DFT-HSE06 run on LaCrF6 (Fm-3m, no. 225) finished: computed widest gap near the Fermi level = 5.785 eV, computed gap between filled and empty levels = 5.785 eV, largest spin moment on one atom = 2.582 μB